Simulation summary

Experimentally, NbCo2Al (Fm-3m) at ambient pressure has a saturation moment per atom of 0.338 μB (at 4.2 or 5 K). Calculations on Heusler NbCo2Al (under an applied pressure of 2 GPa) with DFT (LDA) yield a magnetic moment per atom of 0.43 μB/atom.